Calculated properties

compound & case & theory & remark & position of the +1/0 charge transition level relative to the valence-band maximum of 4H-SiC [eV] & position of the 0/-1 charge transition level relative to the valence-band maximum of 4H-SiC [eV] \\
\hline
C on Si's site with added H near the interface of SiO2 on the polar faces of 4H-SiC & 3.8 Å into the 4H-SiC from interface 2, the C face, (000-1), of 4H-SiC against SiO2 & TASK & one site in one model; the passivant doesn't stay bonded at the defect; the same calculation in HSE06 missed its lab check & 1.20 & 2.44 \\